Relaxed structures from a DFT study of Hf on W's site at the 1/2⟨111⟩ screw dislocation in W (Im-3m)

They can include metastable forms and reference structures, such as a clean host or a free molecule. Learned potentials proposed many of the starting structures, and made any amorphous part.

The defect in the dipole's cell (HfW692), relaxed in PBEsol with the first 510 atoms held:
693
Lattice="27.0911 -24.573 1.3645 27.0911 24.573 -1.3645 0 0 8.1959" pbc="T T T"
W 27.739 21.22 -1.048
W 14.846 12.286 -0.56
W 38.057 12.286 -0.622
W 18.725 10.058 -0.394
W 34.188 10.056 -0.444
W 18.725 14.513 -0.394
W 34.188 14.516 -0.444
W 18.73 5.598 -0.292
W 22.596 7.825 -0.271
W 30.321 7.82 -0.297
W 26.46 10.053 -0.285
W 22.595 12.285 -0.315
W 30.324 12.285 -0.341
W 26.46 14.517 -0.285
W 22.596 16.746 -0.27
W 30.321 16.75 -0.297
W 30.312 3.35 -0.165
W 26.457 5.587 -0.202
W 26.457 18.983 -0.201
W 30.312 21.222 -0.164
W 18.73 1.13 -0.056
W 9.648 3.382 -0.082
W 22.593 3.359 -0.137
W 44.512 5.593 -0.102
W 26.447 1.117 -0.048
W 26.448 23.455 -0.047
W 40.648 3.377 0.072
W 9.663 7.834 0.073
W 34.16 -3.37 0.227
W 14.889 -1.138 0.218
W 38.027 -1.144 0.23
W 40.638 7.83 0.151
W 47.11 -3.366 0.29
W 13.558 5.616 0.33
W 13.552 10.061 0.293
W 4.501 -1.111 0.377
W 43.255 -1.134 0.372
W 50.966 -1.122 0.412
W 36.764 5.599 0.416
W 36.767 10.057 0.356
W 36.767 14.515 0.355
W 14.84 -5.6 0.491
W 8.349 1.134 0.536
W 47.103 1.11 0.531
W 17.436 7.83 0.506
W 32.897 7.823 0.546
W 17.432 12.285 0.46
W 32.9 12.285 0.502
W 32.897 16.749 0.546
W 38.052 -10.062 0.614
W 38.046 -5.617 0.577
W 4.494 3.365 0.618
W 21.306 10.056 0.584
W 29.036 10.053 0.603
W 25.172 12.285 0.616
W 21.306 14.514 0.584
W 29.035 14.518 0.603
W 13.577 1.143 0.677
W 36.715 1.137 0.689
W 17.444 3.369 0.681
W 32.885 3.353 0.693
W 21.307 5.595 0.679
W 29.031 5.586 0.688
W 25.172 7.822 0.658
W 25.172 16.748 0.659
W 21.307 18.976 0.68
W 29.031 18.985 0.689
W 10.966 -7.831 0.756
W 41.941 -7.835 0.835
W 10.956 -3.378 0.835
W 25.167 3.355 0.781
W 43.236 3.365 0.773
W 25.166 21.217 0.783
W 21.302 1.125 0.865
W 29.02 1.113 0.852
W 8.365 5.604 0.854
W 43.219 7.826 0.924
W 7.092 -5.594 1.009
W 41.956 -3.383 0.989
W 17.446 -1.116 1.026
W 32.874 -1.131 0.963
W 45.821 -5.601 1.074
W 39.346 1.143 1.141
W 12.257 3.415 1.137
W 39.347 5.603 1.138
W 12.257 7.837 1.137
W 39.348 10.059 1.138
W 32.874 -18.973 1.198
W 49.684 -3.36 1.23
W 7.067 -1.116 1.246
W 36.739 -3.383 1.285
W 45.821 -1.131 1.311
W 16.141 10.059 1.327
W 35.477 12.286 1.317
W 16.141 14.512 1.328
W 36.754 -7.834 1.438
W 13.556 -3.378 1.437
W 3.211 1.126 1.408
W 49.675 1.114 1.422
W 16.149 5.603 1.419
W 35.477 7.826 1.351
W 35.476 16.746 1.351
W 13.547 -12.287 1.528
W 36.758 -12.287 1.467
W 13.547 -7.831 1.515
W 35.459 3.365 1.501
W 20.017 7.828 1.501
W 23.884 10.054 1.53
W 31.611 10.053 1.461
W 20.015 12.285 1.454
W 27.748 12.285 1.518
W 23.884 14.516 1.531
W 31.611 14.518 1.461
W 20.017 16.743 1.502
W 10.935 1.141 1.594
W 41.98 1.137 1.584
W 7.069 3.37 1.591
W 45.81 3.354 1.582
W 23.882 5.591 1.617
W 31.605 5.588 1.551
W 27.747 7.82 1.56
W 27.747 16.75 1.561
W 23.882 18.98 1.618
W 31.605 18.983 1.552
W 40.643 -10.062 1.658
W 40.648 -5.617 1.696
W 16.163 1.133 1.737
W 31.592 1.111 1.744
W 20.019 3.365 1.655
W 27.739 3.351 1.683
W 27.739 21.22 1.684
W 9.673 -5.6 1.781
W 23.876 1.121 1.778
W 27.728 -23.452 1.859
W 44.527 -7.831 1.871
W 35.441 -1.134 1.903
W 10.956 5.617 1.943
W 41.931 5.599 1.859
W 41.928 10.058 1.919
W 23.865 -21.221 1.955
W 44.535 -3.37 2.048
W 40.669 -1.142 2.046
W 5.793 -3.355 2.058
W 16.145 -3.365 2.138
W 9.624 -1.138 2.056
W 38.057 7.83 2.124
W 38.057 12.286 2.11
W 35.455 -5.603 2.22
W 1.929 -1.114 2.218
W 48.393 -1.127 2.232
W 38.048 3.378 2.202
W 14.85 7.834 2.201
W 14.846 12.286 2.172
W 35.463 -14.513 2.311
W 5.783 1.13 2.329
W 52.247 1.117 2.321
W 18.725 10.058 2.338
W 34.188 10.056 2.288
W 18.725 14.513 2.338
W 34.188 14.516 2.288
W 44.537 1.116 2.394
W 14.865 3.382 2.354
W 48.383 3.351 2.439
W 18.73 5.598 2.44
W 34.182 5.592 2.377
W 30.321 7.82 2.435
W 26.46 10.053 2.447
W 22.595 12.285 2.417
W 30.324 12.285 2.391
W 26.46 14.517 2.447
W 30.321 16.75 2.435
W 39.348 -12.287 2.501
W 12.256 -10.059 2.502
W 39.347 -7.838 2.502
W 12.257 -5.603 2.502
W 39.347 -3.416 2.502
W 12.258 -1.144 2.499
W 26.457 5.587 2.53
W 22.596 7.825 2.461
W 22.596 16.746 2.462
W 26.457 18.983 2.531
W 34.158 1.115 2.613
W 9.648 3.382 2.65
W 22.593 3.359 2.595
W 30.312 3.35 2.567
W 44.512 5.593 2.63
W 30.312 21.222 2.568
W 18.73 1.13 2.676
W 26.447 1.117 2.684
W 26.448 23.455 2.685
W 43.239 -5.604 2.786
W 40.648 3.377 2.804
W 9.663 7.834 2.805
W 26.437 -21.217 2.856
W 8.368 -3.366 2.867
W 40.638 7.83 2.883
W 34.16 -3.37 2.959
W 47.11 -3.366 3.022
W 14.889 -1.138 2.95
W 38.027 -1.144 2.962
W 13.552 10.061 3.025
W 34.168 -16.743 3.132
W 4.501 -1.111 3.109
W 43.255 -1.134 3.104
W 50.966 -1.122 3.144
W 13.558 5.616 3.062
W 36.764 5.599 3.148
W 36.767 10.057 3.088
W 36.767 14.515 3.087
W 14.84 -5.6 3.223
W 17.436 7.83 3.238
W 17.432 12.285 3.192
W 32.9 12.285 3.234
W 38.052 -14.512 3.345
W 38.052 -10.062 3.346
W 38.046 -5.617 3.309
W 8.349 1.134 3.268
W 47.103 1.11 3.263
W 32.897 7.823 3.278
W 21.306 10.056 3.316
W 29.036 10.053 3.335
W 25.172 12.285 3.348
W 21.306 14.514 3.316
W 29.035 14.518 3.335
W 32.897 16.749 3.278
W 13.577 1.143 3.409
W 36.715 1.138 3.421
W 4.494 3.365 3.35
W 17.444 3.369 3.413
W 32.885 3.353 3.425
W 21.307 5.595 3.411
W 29.031 5.586 3.42
W 25.172 7.822 3.39
W 25.172 16.748 3.391
W 21.307 18.976 3.412
W 29.031 18.985 3.421
W 10.966 -7.831 3.488
W 25.167 3.355 3.513
W 43.236 3.365 3.505
W 25.166 21.217 3.515
W 41.941 -7.835 3.567
W 10.956 -3.378 3.567
W 21.302 1.125 3.597
W 29.02 1.113 3.584
W 8.365 5.604 3.586
W 7.092 -5.594 3.741
W 41.956 -3.383 3.721
W 32.874 -1.131 3.695
W 43.219 7.826 3.656
W 29.011 -21.213 3.774
W 45.821 -5.601 3.806
W 17.446 -1.116 3.758
W 32.874 -18.973 3.93
W 39.346 1.143 3.873
W 12.257 3.415 3.869
W 39.347 5.603 3.87
W 12.257 7.837 3.869
W 39.348 10.059 3.87
W 36.739 -3.383 4.017
W 49.684 -3.36 3.962
W 7.067 -1.116 3.978
W 45.821 -1.131 4.042
W 35.477 12.286 4.049
W 3.211 1.126 4.14
W 35.477 7.826 4.083
W 16.141 10.059 4.059
W 16.141 14.512 4.06
W 35.476 16.746 4.083
W 36.758 -12.287 4.199
W 13.547 -7.831 4.247
W 36.754 -7.834 4.17
W 13.556 -3.378 4.169
W 49.675 1.114 4.154
W 35.459 3.365 4.233
W 16.149 5.603 4.151
W 20.017 7.828 4.233
W 31.611 10.053 4.193
W 20.015 12.285 4.186
W 31.611 14.518 4.193
W 20.017 16.743 4.234
W 13.547 -12.287 4.26
W 10.935 1.141 4.326
W 41.98 1.137 4.316
W 7.069 3.37 4.323
W 45.811 3.354 4.314
W 23.882 5.591 4.349
W 31.605 5.588 4.283
W 27.747 7.82 4.292
W 23.884 10.054 4.262
W 27.748 12.285 4.25
W 23.884 14.516 4.263
W 27.747 16.75 4.293
W 31.605 18.983 4.283
W 40.643 -10.062 4.39
W 40.648 -5.617 4.428
W 20.019 3.365 4.387
W 27.739 3.351 4.415
W 23.882 18.98 4.35
W 27.739 21.22 4.416
W 9.673 -5.6 4.513
W 16.163 1.133 4.469
W 23.876 1.121 4.51
W 31.592 1.111 4.475
W 27.728 -23.452 4.591
W 44.527 -7.831 4.603
W 35.441 -1.134 4.635
W 41.931 5.599 4.591
W 23.865 -21.221 4.687
W 10.956 5.617 4.675
W 41.928 10.058 4.651
W 5.793 -3.355 4.79
W 44.535 -3.37 4.78
W 9.624 -1.138 4.788
W 40.669 -1.142 4.778
W 38.057 12.286 4.842
W 16.145 -3.365 4.87
W 38.048 3.378 4.934
W 14.85 7.834 4.933
W 38.057 7.83 4.856
W 14.846 12.286 4.904
W 35.463 -14.513 5.043
W 35.455 -5.603 4.952
W 1.929 -1.114 4.95
W 48.393 -1.127 4.964
W 34.188 10.056 5.02
W 34.188 14.516 5.02
W 5.783 1.13 5.061
W 44.537 1.116 5.126
W 52.247 1.117 5.053
W 14.865 3.382 5.086
W 34.182 5.592 5.109
W 18.725 10.058 5.07
W 22.595 12.285 5.149
W 30.324 12.285 5.123
W 18.725 14.513 5.07
W 39.348 -12.287 5.233
W 12.256 -10.059 5.234
W 39.347 -7.838 5.234
W 12.257 -5.603 5.234
W 39.347 -3.416 5.234
W 12.258 -1.144 5.231
W 48.383 3.351 5.171
W 18.73 5.598 5.172
W 22.596 7.825 5.193
W 30.321 7.82 5.167
W 26.46 10.053 5.179
W 26.46 14.517 5.179
W 22.596 16.746 5.194
W 30.321 16.75 5.167
W 34.158 1.115 5.345
W 22.593 3.359 5.327
W 30.312 3.35 5.299
W 26.457 5.587 5.262
W 26.457 18.983 5.263
W 30.312 21.222 5.3
W 18.73 1.13 5.408
W 26.447 1.117 5.416
W 9.648 3.382 5.382
W 44.512 5.593 5.362
W 26.448 23.455 5.417
W 43.239 -5.604 5.518
W 40.648 3.377 5.536
W 9.663 7.834 5.537
W 26.437 -21.217 5.588
W 8.368 -3.366 5.599
W 40.638 7.83 5.615
W 34.16 -3.37 5.691
W 14.889 -1.138 5.682
W 38.027 -1.144 5.694
W 47.11 -3.366 5.754
W 4.501 -1.111 5.841
W 43.255 -1.134 5.836
W 13.558 5.616 5.794
W 13.552 10.061 5.757
W 36.767 10.057 5.819
W 36.767 14.515 5.819
W 34.168 -16.743 5.864
W 50.966 -1.122 5.876
W 36.764 5.599 5.88
W 17.432 12.285 5.924
W 14.84 -5.6 5.955
W 38.046 -5.617 6.041
W 8.349 1.134 6
W 47.103 1.11 5.995
W 17.436 7.83 5.97
W 32.897 7.823 6.01
W 21.306 10.056 6.048
W 32.9 12.285 5.966
W 21.306 14.514 6.048
W 32.897 16.749 6.01
W 38.052 -14.512 6.077
W 38.052 -10.062 6.078
W 13.577 1.143 6.141
W 4.494 3.365 6.082
W 17.444 3.369 6.145
W 21.307 5.595 6.143
W 25.172 7.822 6.122
W 29.036 10.053 6.067
W 25.172 12.285 6.08
W 29.035 14.518 6.067
W 25.172 16.748 6.123
W 21.307 18.976 6.144
W 10.966 -7.831 6.22
W 36.715 1.138 6.153
W 25.167 3.355 6.245
W 32.885 3.353 6.157
W 43.236 3.365 6.237
W 29.031 5.586 6.152
W 29.031 18.985 6.153
W 25.166 21.217 6.247
W 41.941 -7.835 6.299
W 10.956 -3.378 6.299
W 21.302 1.125 6.329
W 29.02 1.113 6.316
W 8.365 5.604 6.318
W 32.874 -1.131 6.427
W 43.219 7.826 6.388
W 29.011 -21.213 6.506
W 7.092 -5.594 6.473
W 45.821 -5.601 6.538
W 41.956 -3.383 6.453
W 17.446 -1.116 6.49
W 39.346 1.143 6.604
W 12.257 3.415 6.601
W 39.347 5.603 6.602
W 12.257 7.837 6.601
W 39.348 10.059 6.602
W 32.874 -18.973 6.662
W 36.739 -3.383 6.749
W 49.684 -3.36 6.693
W 7.067 -1.116 6.71
W 45.821 -1.131 6.774
W 35.477 7.826 6.815
W 16.141 10.059 6.791
W 35.477 12.286 6.781
W 16.141 14.512 6.792
W 35.476 16.746 6.815
W 36.758 -12.287 6.931
W 36.754 -7.834 6.902
W 13.556 -3.378 6.901
W 3.211 1.126 6.872
W 49.675 1.114 6.886
W 16.149 5.603 6.883
W 31.611 10.053 6.925
W 20.015 12.285 6.918
W 31.611 14.518 6.926
W 13.547 -12.287 6.992
W 13.547 -7.831 6.979
W 41.98 1.137 7.048
W 35.459 3.365 6.965
W 45.81 3.354 7.046
W 31.605 5.588 7.015
W 20.017 7.828 6.965
W 27.747 7.82 7.024
W 23.884 10.054 6.994
W 27.748 12.285 6.982
W 23.884 14.516 6.995
W 20.017 16.743 6.966
W 27.747 16.75 7.025
W 31.605 18.983 7.016
W 40.643 -10.062 7.122
W 10.935 1.141 7.058
W 7.069 3.37 7.055
W 20.019 3.365 7.119
W 27.739 3.351 7.147
W 23.882 5.591 7.081
W 23.882 18.98 7.082
W 9.673 -5.6 7.245
W 40.648 -5.617 7.16
W 16.163 1.133 7.201
W 23.876 1.121 7.242
W 31.592 1.111 7.208
W 27.728 -23.452 7.323
W 44.527 -7.831 7.335
W 41.931 5.599 7.323
W 23.865 -21.221 7.419
W 35.441 -1.134 7.367
W 10.956 5.617 7.407
W 41.928 10.058 7.383
W 5.793 -3.355 7.522
W 44.535 -3.37 7.512
W 9.624 -1.138 7.52
W 40.669 -1.142 7.51
W 16.145 -3.365 7.602
W 38.057 7.83 7.588
W 35.455 -5.603 7.684
W 1.929 -1.114 7.682
W 48.393 -1.127 7.696
W 38.048 3.378 7.666
W 14.85 7.834 7.665
W 35.463 -14.513 7.775
W 5.783 1.13 7.793
W 52.247 1.117 7.785
W 14.865 3.382 7.819
W 34.182 5.592 7.841
W 44.537 1.116 7.858
W 48.383 3.351 7.903
W 39.348 -12.287 7.966
W 12.256 -10.059 7.966
W 39.347 -7.838 7.966
W 12.257 -5.603 7.966
W 39.347 -3.416 7.966
W 12.258 -1.144 7.963
W 34.158 1.115 8.077
W 43.239 -5.604 8.25
W 26.437 -21.217 8.32
W 8.368 -3.366 8.331
W 34.168 -16.743 8.596
W 38.052 -14.512 8.809
W 29.011 -21.213 9.238
W 18.718 -3.353 0.214
W 47.089 5.587 0.722
W 29.012 -3.358 1.044
W 25.157 -1.116 0.955
W 25.147 -18.986 1.108
W 25.147 -5.579 1.107
W 21.291 -3.35 1.072
W 21.282 -16.753 1.204
W 29.009 -16.748 1.177
W 25.144 -14.527 1.191
W 21.272 -12.291 1.248
W 29.018 -12.291 1.223
Hf 25.144 -10.055 1.192
W 21.274 -7.816 1.204
W 29.016 -7.821 1.178
W 32.875 -5.598 1.199
W 32.88 -14.515 1.301
W 32.881 -10.059 1.301
W 17.42 -5.592 1.262
W 17.415 -14.517 1.351
W 17.415 -10.057 1.35
W 20.011 -1.11 1.895
W 27.729 -1.12 1.861
W 27.722 -18.982 2.021
W 27.726 -5.585 2.026
W 31.586 -3.364 1.984
W 23.865 -3.349 1.955
W 23.857 -16.754 2.078
W 31.588 -16.746 2.137
W 27.724 -14.524 2.113
W 23.837 -12.317 2.134
W 27.755 -10.056 2.122
W 23.839 -7.79 2.089
W 31.59 -7.828 2.138
W 19.997 -5.587 2.087
W 19.991 -14.521 2.177
W 31.592 -12.287 2.185
W 19.985 -10.054 2.183
W 16.125 -12.287 2.322
W 35.466 -10.06 2.312
W 16.126 -7.827 2.288
W 22.584 -1.112 2.786
W 30.303 -1.125 2.774
W 22.573 -18.988 2.95
W 22.573 -5.585 2.948
W 18.718 -3.353 2.946
W 26.439 -3.352 2.858
W 30.297 -18.977 2.959
W 26.434 -16.753 2.981
W 22.568 -14.521 3.033
W 26.435 -12.293 3.028
W 22.561 -10.054 3.041
W 26.436 -7.816 2.984
W 30.3 -5.593 2.961
W 18.706 -16.751 3.093
W 30.301 -14.518 3.056
W 18.7 -12.287 3.138
W 30.3 -10.057 3.053
W 18.703 -7.823 3.094
W 34.17 -7.83 3.133
W 34.174 -12.287 3.179
W 14.836 -10.058 3.284
W 47.09 5.588 3.455
W 25.157 -1.117 3.687
W 25.147 -18.985 3.84
W 25.15 -5.58 3.843
W 29.013 -3.356 3.777
W 21.29 -3.347 3.803
W 21.281 -16.756 3.935
W 29.011 -16.75 3.91
W 25.146 -14.527 3.927
W 21.275 -7.819 3.94
W 29.015 -7.819 3.913
W 32.875 -5.599 3.932
W 32.88 -14.515 4.033
W 21.271 -12.289 3.984
W 29.016 -12.292 3.958
W 25.143 -10.056 3.961
W 32.884 -10.059 4.033
W 17.421 -5.592 3.995
W 17.415 -14.517 4.083
W 17.413 -10.056 4.083
W 20.012 -1.11 4.627
W 27.729 -1.119 4.593
W 31.587 -3.364 4.716
W 23.864 -3.349 4.685
W 27.722 -18.983 4.753
W 23.856 -16.754 4.808
W 27.723 -14.522 4.843
W 27.731 -10.055 4.843
W 23.852 -7.812 4.811
W 19.997 -5.586 4.818
W 27.725 -5.586 4.756
W 31.589 -16.746 4.869
W 19.991 -14.521 4.908
W 23.849 -12.297 4.855
W 31.593 -12.286 4.915
W 19.987 -10.054 4.913
W 31.59 -7.828 4.868
W 35.465 -10.06 5.044
W 16.125 -7.826 5.02
W 16.124 -12.287 5.054
W 22.584 -1.111 5.519
W 30.303 -1.125 5.506
W 26.439 -3.353 5.591
W 22.573 -18.989 5.682
W 30.298 -18.978 5.692
W 26.434 -16.752 5.714
W 26.438 -7.813 5.709
W 22.571 -5.582 5.679
W 30.299 -5.593 5.694
W 18.718 -3.352 5.678
W 18.705 -16.752 5.825
W 22.565 -14.525 5.765
W 30.3 -14.518 5.789
W 26.437 -12.296 5.753
W 22.557 -10.054 5.767
W 30.304 -10.056 5.784
W 18.704 -7.823 5.827
W 18.701 -12.287 5.871
W 34.174 -12.287 5.911
W 34.171 -7.83 5.866
W 14.836 -10.058 6.016
W 47.09 5.588 6.187
W 25.157 -1.117 6.419
W 29.013 -3.355 6.508
W 21.291 -3.348 6.535
W 25.147 -18.985 6.571
W 29.011 -16.751 6.642
W 25.144 -10.054 6.619
W 29.018 -7.823 6.638
W 25.145 -5.579 6.568
W 21.281 -16.755 6.667
W 25.141 -14.527 6.652
W 21.274 -12.293 6.709
W 29.018 -12.288 6.684
W 21.277 -7.815 6.665
W 17.421 -5.592 6.726
W 32.875 -5.598 6.663
W 17.415 -14.517 6.815
W 32.88 -14.515 6.765
W 17.411 -10.056 6.815
W 32.883 -10.058 6.764
W 27.729 -1.12 7.325
W 31.586 -3.364 7.448
W 23.864 -3.348 7.418
W 20.012 -1.111 7.359
W 27.722 -18.982 7.485
W 23.856 -16.755 7.541
W 23.854 -7.815 7.538
W 27.723 -5.59 7.488
W 31.588 -16.745 7.602
W 19.99 -14.522 7.641
W 27.721 -14.519 7.575
W 23.851 -12.293 7.581
W 31.593 -12.287 7.648
W 19.99 -10.055 7.644
W 27.727 -10.055 7.568
W 31.591 -7.828 7.601
W 19.997 -5.586 7.55
W 16.125 -12.287 7.786
W 35.465 -10.06 7.776
W 16.126 -7.826 7.753
W 30.304 -1.124 8.238
W 26.438 -3.353 8.322
W 22.584 -1.112 8.25
W 22.573 -18.988 8.414
W 30.298 -18.978 8.424
W 26.433 -16.752 8.444
W 26.45 -7.793 8.43
W 22.57 -5.58 8.41
W 30.299 -5.594 8.424
W 22.565 -14.526 8.495
W 30.3 -14.517 8.519
W 26.45 -12.317 8.475
W 22.532 -10.054 8.489
W 30.306 -10.057 8.515
W 18.706 -16.751 8.557
W 18.701 -12.287 8.602
W 34.174 -12.286 8.643
W 18.704 -7.823 8.558
W 34.17 -7.83 8.598
W 14.835 -10.058 8.748
